{"formula": "Sr2TiNbO6", "sg": "No. 123", "xc": "SevenNet-0 (machine-learned potential)", "lowest optical phonon at the zone centre (negative if imaginary) [cm⁻¹]": 77.74}
{"formula": "K3Au3Sb2", "sg": "No. 166", "case": "uniaxial strain ∥ [0001]: +1.5%", "xc": "PET-OMat-S (machine-learned potential)", "lowest optical phonon at the zone centre (negative if imaginary) [cm⁻¹]": 24.38}
{"formula": "BaTi2HfO6", "sg": "R32", "xc": "SevenNet-l3i5 (machine-learned potential)", "lowest optical phonon at the zone centre (negative if imaginary) [cm⁻¹]": -197.8}
{"formula": "CuAu-ordered AlGaN2", "sg": "P-4m2", "case": "-2% biaxial strain in the (001) plane", "xc": "r²SCAN+D3(BJ)", "lowest optical phonon at the zone centre (negative if imaginary) [cm⁻¹]": 258.1}